Simulation summary

When WNi4 [I4/mmm] (on the lattice of WRh4) is calculated with LAK, the electronic density of states near the Fermi level (within about 0.2 eV) is 0.993 states/eV per atom, the spin polarisation near the Fermi level is -46.19 % and the largest local spin magnetic moment μ_spin is 1.019 μ_B. When RuPt [R-3m, rhombohedral] is calculated with DFT (PBEsol), the electronic density of states near the Fermi level (within about 0.2 eV) is 0.960 states/eV per atom and the average Fermi velocity is 5.312 10⁵ m/s.